Simulation summary

crystal & space group & case & method & surface energy [J/m2] \\
\hline
hexagonal KHBr$_{2}$ & P6$_{3}$/mmc & (11-20) slab, 7.7 Å thick & DFT-r2SCAN & 0.12 \\